Computed values

amorphous InGaZnO4 of low density (4.75 g/cm³), In atom (with a share of the trapped electrons; neighbours O at 2.28 and 2.30 Å; nearest metal Zn at 3.39 Å; 3.65 Å from the defect) at an O vacancy holding one H (charge -1; as H on metal; the missing O was bonded to 2 In and 1 Ga; nearest metals Ga at 1.6 Å, In at 2.3 Å, Ga at 3.3 Å, In at 3.6 Å and In at 3.7 Å) | LAK ΔSCF on r2SCAN geometries (remark: not checked against measurements; a learned potential made the glass; metals trap two of the electrons, and in HSE06 such forms are almost never as stable as charge +1; without the cell's charged background, about 0.2 eV higher per unit of positive charge) | In 3d core-level binding energy shift relative to the In average in the defect-free film -0.06 eV
amorphous SiO$_2$ slab terminated with OH at an areal density of 4.1 nm⁻², etch step (*O)2Si(OH)2 + HCOOH(g) → (*O)Si(OCHO)(OH)2 + *OH (HCOOH breaking the Si-O back bond; once the site has reacted with 1 H2O), at the Si that starts bonded to O at 1.61, O at 1.63, O at 1.63 and O at 1.63 Å, whose 1.63 Å bond breaks, 1.45 nm² cell | r2SCAN+rVV10 (remark: one patch of a glass that a learned potential made; one site of one small amorphous model; the surface is metastable, as it has a lower form; charges from the smooth valence density) | net Bader charge on the Si atom involved in the reaction at the transition state 3.24 e | net Bader charge on the H atom involved in the reaction at the transition state 0.69 e